Simulation summary

When an iridium-on-germanium substitution (Ir_Ge) in rutile GeO2 [No. 136] (charge -1, atom: O with 2 Ge at 1.84 to 1.85 Å and 1 Ir at 2.01 Å, 2.0 Å from the defect) is calculated with r²SCAN ΔSCF (remark: such values missed their lab check), the O 1s core-level shift (CLS) referenced to the ideal bulk crystal is -0.68 eV, the O 1s BE shift due to initial-state effects, relative to the perfect lattice is -0.63 eV and the final-state contribution to the O 1s core-level shift relative to the perfect crystal is -0.05 eV.

We ran HSE06 ΔSCF on an O atom (bonded to 2 Si at 1.63 to 1.64 Å with an angle of 149°; 1.6 Å from the defect's centre; 0.7 Å into the Si from the interface) at a Si dangling bond (backed by two Si and one O) (charge 0; spin moment 1 μB; 1.3 Å into the Si from the interface) in a stack of SiO2/Si(001) (remark: atoms' shifts narrowly missed their lab check; one small model of the interface; the mean of any spin-split line; includes this model's interface dipole) and found that its O 1s core-electron binding energy shift (ΔCEBE), zeroed at the interior average of the amorphous SiO2 film without the defect is -1.54 eV.

When an O atom (bonded to 1 N at 1.49 Å, 1 Ga at 1.91 Å and 1 Zn at 2.19 Å; bonded to the added N; 6.0 Å into the amorphous InGa3Zn2O8 from the other interface) at an O vacancy with added N (charge +1; 6.7 Å into the amorphous InGa3Zn2O8 from the interface) in a stack of amorphous HfO2 on amorphous InGa3Zn2O8 is calculated with PBEsol ΔSCF on HSE06 geometries (remark: atoms' shifts narrowly missed their lab check; one small model of the interface; includes a wider rearrangement of the stack), the O 1s core-electron binding energy shift (ΔCEBE), zeroed at the interior average of the amorphous InGa3Zn2O8 film without the defect is 1.98 eV, the oxygen 1s chemical shift excluding final-state screening, referred to the average photoemission line inside the amorphous InGa3Zn2O8 film without the defect is 1.94 eV and the total minus initial-state O 1s BE shift, both measured from the mean line inside the amorphous InGa3Zn2O8 with the defect absent is 0.04 eV.

When an O atom (neighbours Zn at 1.93 Å (which has 3 O), Zn at 1.94 Å (4 O), Zn at 2.01 Å (4 O), Zn at 2.13 Å (4 O); 1.95 Å from the defect) at an O vacancy (charge +2; the missing O was bonded to 4 Zn; nearest metals Zn at 2.1 Å, Zn at 2.4 Å, Zn at 2.5 Å, Zn at 3.1 Å and Zn at 3.2 Å) in amorphous InZnO_x (In/Zn = 1/5) is calculated with HSE06 ΔSCF on r²SCAN geometries (remark: not checked against measurements; a learned potential made the glass; includes a lasting rearrangement of the glass; without the cell's charged background, about 0.2 eV higher per unit of positive charge), the EB(O 1s) − ⟨EB(O 1s, defect-free film)⟩ is 0.92 eV.

We ran HSE06 ΔSCF on an O atom (bonded to 2 Al at 1.82 to 1.90 Å and 2 Ga at 2.17 to 2.20 Å; 5.0 Å from the defect's centre; 1.2 Å into the amorphous Al2O3 from the interface) at interstitial H (charge +1; 0.5 Å into the amorphous Al2O3 from the interface) in a stack of amorphous Al2O3 layer on beta-Ga2O3(-201) (remark: atoms' shifts narrowly missed their lab check; one small model of the interface; the glass has partly ordered; includes this model's interface dipole) and found that its O 1s CLS vs. the mean O 1s line in pristine β-Ga2O3 is 0.55 eV.

We ran HSE06 ΔSCF on r²SCAN geometries on an O atom (neighbours In at 2.16 Å (which has 5 O), In at 2.18 Å (5 O), In at 2.24 Å (5 O), In at 2.44 Å (6 O); 2.33 Å from the defect) at an O vacancy holding one H (charge +1; as H on metal; the missing O was bonded to 2 In and 1 Ga; nearest metals Ga at 1.9 Å, In at 2.3 Å, In at 2.6 Å, In at 3.2 Å and In at 3.4 Å) in amorphous InGaO_x (In/Ga = 2/1) (remark: not checked against measurements; a learned potential made the glass; without the cell's charged background, about 0.2 eV higher per unit of positive charge) and found that its EB(O 1s) − ⟨EB(O 1s, defect-free film)⟩ is 0.42 eV.

We ran r²SCAN ΔSCF on the hafnium-aluminum pair (Hf_Ga–Al_Ga) in β-Ga2O3 [No. 12] (charge +1, on the Ga site with 6 O at 1.94 to 2.07 Å, atom: O with 1 Ga at 1.86 Å, 1 Al at 1.92 Å and 1 Hf at 2.02 Å, 1.9 Å from the defect) (remark: such values missed their lab check) and found that its oxygen 1s core-electron binding energy minus its value at the same site in the defect-free lattice is 0.70 eV, its O 1s XPS chemical shift vs. the mean of all oxygen sites in the defect-free crystal is 0.48 eV, its O 1s initial-state CLS vs. the equivalent site in defect-free bulk is 0.55 eV and its final-state term of the O 1s CLS (referenced to the equivalent site in the defect-free bulk) is 0.15 eV.

When an O atom (neighbours Ga at 1.91 Å (which has 4 O), Zn at 1.94 Å (4 O), Zn at 1.99 Å (3 O), Zn at 2.13 Å (4 O); 2.28 Å from the defect) at an O vacancy (charge +2; the missing O was bonded to 1 Ga and 3 Zn; nearest metals Zn at 2.2 Å, Zn at 2.3 Å, Zn at 2.3 Å, Ga at 2.7 Å and Zn at 3.2 Å) in amorphous In-Ga-Zn-O (In:Ga:Zn = 1:1:2) is calculated with r²SCAN ΔSCF (remark: not checked against measurements; a learned potential made the glass; without the cell's charged background, about 0.2 eV higher per unit of positive charge), the EB(O 1s) − ⟨EB(O 1s, defect-free film)⟩ is 0.72 eV.

We ran r²SCAN ΔSCF on the vacancy-lanthanum pair (V_O–La_Al) in α-Al2O3 [No. 167] (charge +2, atom: O with 5 Al at 1.90 to 2.21 Å, 2.0 Å from the defect) (remark: such values missed their lab check) and found that its O 1s core-level shift (CLS) referenced to the ideal bulk crystal is 1.22 eV, its O 1s BE shift due to initial-state effects, relative to the perfect lattice is 1.39 eV and its final-state contribution to the O 1s core-level shift relative to the perfect crystal is -0.17 eV.

We ran r²SCAN ΔSCF on r²SCAN+rVV10 geometries on an O atom (bonded to Ru) of intact adsorbed RuO4 on clean Pd(111) surface (coverage 0.95 × 10¹⁴ cm⁻²) (remark: not checked against measurements; a charge-transfer final state, so the main line may lie higher) and found that its O 1s binding energy shift relative to O bonded to Ru in gas-phase RuO4 (work function of the adsorbate-free surface added) is -5.13 eV and its O 1s BE shift due to final-state effects, referenced to O bound to Ru in RuO4 vapor (WF of the adsorbate-free surface added to the BE) is -3.67 eV.

We ran HSE06 ΔSCF on r²SCAN geometries on Mg on Hf's site next to Sc on Hf's site in monoclinic HfO2 [P21/c] (charge -1, atom: O with 1 O at 1.50 Å, 1 Mg at 2.05 Å and 1 Hf at 2.20 Å, 2.1 Å from the defect) (remark: such values missed their lab check) and found that its oxygen 1s core-electron binding energy minus its value at the same site in the defect-free lattice is 2.09 eV and its O 1s XPS chemical shift vs. the mean of all oxygen sites in the defect-free crystal is 1.83 eV.

We ran HSE06 ΔSCF on r²SCAN geometries on the vacancy-scandium pair (V_Mg–Sc_Mg) in MgO [No. 225] (charge -1, atom: O with 5 Mg at 1.98 to 2.05 Å, 2.2 Å from the defect) (remark: such values missed their lab check) and found that its O 1s core-level shift (CLS) referenced to the ideal bulk crystal is -1.13 eV.

We ran r²SCAN ΔSCF on r²SCAN+rVV10 geometries on an O atom (bonded to Mo) of intact adsorbed MoO2Cl2 on p(2×2) asymmetric-dimer phase of clean Si0.5Ge0.5(100) (coverage 0.82 × 10¹⁴ cm⁻²) (remark: not checked against measurements; one random arrangement of the alloy; at best metastable, as a reacted form is lower; less sure, as electrons probably drifted into a level that the hole pulls down) and found that its O 1s core-electron binding energy shift (ΔCEBE) relative to O bound to Mo in an isolated MoO2Cl2 molecule is -2.40 eV and its electronic relaxation part of the oxygen 1s XPS shift, referenced to O attached to Mo in MoO2Cl2 vapour is -2.75 eV.

When an O atom (in C9H22O4V; bonded to H and V; accepting 2 H bonds from O, donating an H bond to O) of the adsorbed product of the step O-H* + VO(OiPr)3 → O-V(OH)(OiPr)3* on α-cristobalite SiO2(101) with 4.9 single silanols per nm² (coverage 0.61 per nm²) is calculated with r²SCAN ΔSCF on r²SCAN+rVV10 geometries (remark: not checked against measurements; the product may have lower forms), the core-level O 1s binding-energy shift (relative to O bonded to V in gaseous VO(OiPr)3) is 0.68 eV, the initial-state part of the O 1s shift (relative to O bonded to V in gaseous VO(OiPr)3) is 0.75 eV and the final-state (screening) part of the O 1s shift (relative to O bonded to V in gaseous VO(OiPr)3) is -0.07 eV.

We ran r²SCAN ΔSCF on HSE06 geometries on an O atom (bonded to 3 Al at 1.77 to 2.09 Å; 0.4 Å into the amorphous Al2O3 from the interface) in a stack of amorphous Al2O3 on amorphous In3GaZn2O8 (remark: atoms' shifts narrowly missed their lab check; one small model of the interface) and found that its core-level shift (CLS) of O 1s from its mean binding energy at interior sites of the amorphous Al2O3 is -0.02 eV.

We ran r²SCAN ΔSCF on an O atom (neighbours Zn at 1.89 Å (which has 3 O), Zn at 1.89 Å (4 O), In at 2.00 Å (5 O); 2.52 Å from the defect) at an O vacancy holding one H (charge -1; as H on metal; the missing O was bonded to 2 In and 2 Zn; nearest metals Zn at 1.7 Å, In at 1.8 Å, Zn at 2.0 Å, In at 2.4 Å and In at 3.5 Å) in amorphous In-Ga-Zn-O (In:Ga:Zn = 2:1:3) (remark: not checked against measurements; a learned potential made the glass; it may ionize in a larger cell; metals trap two of the electrons, and in HSE06 such forms are almost never as stable as charge +1; without the cell's charged background, about 0.2 eV higher per unit of positive charge) and found that its EB(O 1s) − ⟨EB(O 1s, defect-free film)⟩ is -0.53 eV.

When an O atom (bonded to 2 Si at 1.65 Å with an angle of 123°; 2.9 Å from the defect's centre; 3.3 Å into the amorphous SiO2 from the electrode's outer plane) at C on O's site (1.4 Å outside the electrode's outer plane) in a stack of a-SiO2 between two Mo(110) contacts (1.8 extra O/nm²) is calculated with PBEsol ΔSCF on r²SCAN geometries (remark: atoms' shifts narrowly missed their lab check; one small model of the interface; the stack has a lower, rebuilt form; the shift's zero is unsure by a few tenths of an eV), the O 1s core-level shift (CLS) referenced to the average binding energy 3 to 5.5 Å from the metal in amorphous SiO2 with the defect absent is -0.75 eV, the O 1s core-level shift in the initial-state approximation, referenced to the average over sites 3–5.5 Å from the metal in defect-free a-SiO2 is 0.02 eV and the O 1s final-state shift relative to the mean line of defect-free amorphous SiO2 between 3 and 5.5 Å from the metal is -0.77 eV.

When an O atom (bonded to 2 Si at 1.61 to 1.66 Å with an angle of 145°; 3.4 Å from the defect's centre; 0.5 Å into the amorphous SiO2 from the interface) at a Si dangling bond (backed by two Si and one Ge) (charge 0; spin moment 1 μB; 1.0 Å into the Si0.75Ge0.25 from the interface) in a stack of nitrided SiO2 on Si0.75Ge0.25(110) strained to Si is calculated with r²SCAN ΔSCF on HSE06 geometries (remark: atoms' shifts narrowly missed their lab check; one small model of the interface; the mean of any spin-split line), the O 1s core-electron binding energy shift (ΔCEBE), zeroed at the interior average of the amorphous SiO2 film without the defect is -0.70 eV.

When an O atom (in C4H10AlO; bonded to C and Al; accepting an H bond from O) of the adsorbed product of the step O-H* + AlMe2(OiPr) → O-AlMe(OiPr)* + CH4 on hydroxylated wurtzite ZnO(10-10), with 3.0 terminal OH, 3.0 bridging OH and 3.0 H2O per nm² of surface (coverage 0.75 × 10¹⁴ cm⁻²) is calculated with PBEsol ΔSCF on r²SCAN+rVV10 geometries (remark: not checked against measurements; the product may have lower forms), the O 1s binding energy shift relative to O bonded to C and Al in gas-phase AlMe2(OiPr) is -1.05 eV.

We ran HSE06 ΔSCF on r²SCAN geometries on an O atom (of a hydroxyl; neighbours Ga at 1.91 Å (which has 4 O), Zn at 1.93 Å (3 O); H at 0.994 Å; 0.99 Å from the defect) at two interstitial H from a split H2 (charge 0; as one H on metal and a hydroxyl; the metals nearest to either H are Zn at 1.6 Å, Ga at 2.5 Å, Zn at 2.5 Å, Ga at 3.2 Å and In at 3.7 Å) in amorphous InGaZnO4 of low density (4.75 g/cm³) (remark: a learned potential made the glass) and found that its EB(O 1s) − ⟨EB(O 1s, defect-free film)⟩ is 1.86 eV.

We ran r²SCAN ΔSCF on HSE06 geometries on an O atom (bonded to 1 Al at 1.77 Å and 2 Zn at 1.88 to 2.02 Å; 2.8 Å from the defect's centre; 0.4 Å into the amorphous Al2O3 from the interface) at an O vacancy (charge 0; 0.1 Å into the amorphous Al2O3 from the interface) in a stack of amorphous Al2O3 on amorphous InGaZn4O7 (remark: atoms' shifts narrowly missed their lab check; one small model of the interface; includes a wider rearrangement of the stack) and found that its ΔBE (O 1s, same atom, with defect minus without) is -0.47 eV.

We ran HSE06 ΔSCF on r²SCAN geometries on an O atom (neighbours Ga at 1.81 Å (which has 4 O), Zn at 1.95 Å (5 O), Zn at 2.06 Å (4 O); 2.44 Å from the defect) at an O vacancy with one H 2.9 Å away (charge -1; as H on metal; the missing O was bonded to 3 Ga; the metals nearest to the vacant site are Ga at 1.6 Å, Ga at 1.6 Å, Ga at 2.1 Å, Ga at 3.4 Å and Ga at 3.4 Å) in amorphous GaZnO_x (Ga/Zn = 5/1) (remark: not checked against measurements; a learned potential made the glass; metals trap two of the electrons; without the cell's charged background, about 0.2 eV higher per unit of positive charge) and found that its EB(O 1s) − ⟨EB(O 1s, defect-free film)⟩ is -0.44 eV.

When an O atom (of a hydroxyl; neighbours Zn at 2.09 Å (which has 5 O), In at 2.20 Å (6 O), In at 2.29 Å (5 O); H at 0.969 Å; 0.97 Å from the defect) at interstitial H (charge -1; as a hydroxyl; nearest metals Zn at 2.5 Å, In at 2.6 Å, In at 2.8 Å, In at 2.9 Å and In at 3.3 Å) in amorphous In-Ga-Zn-O (In:Ga:Zn = 10:1:1) is calculated with HSE06 ΔSCF on r²SCAN geometries (remark: a learned potential made the glass; it may ionize in a larger cell; metals trap two of the electrons, and in HSE06 such forms are almost never as stable as charge +1; without the cell's charged background, about 0.2 eV higher per unit of positive charge), the EB(O 1s) − ⟨EB(O 1s, defect-free film)⟩ is 1.40 eV.

We ran r²SCAN ΔSCF on HSE06 geometries on an O atom (bonded to 2 Hf at 1.90 to 1.92 Å with an angle of 141°; 2.7 Å from the defect's centre; 0.7 Å into the monoclinic HfO2 from the interface) at an O vacancy (charge 0; 3.4 Å into the monoclinic HfO2 from the interface) in a stack of monoclinic HfO2(001) film on an amorphous SiO2 substrate (remark: atoms' shifts narrowly missed their lab check; one small model of the interface) and found that its O 1s core-level shift relative to the mean binding energy inside the defect-free monoclinic HfO2 is -0.75 eV.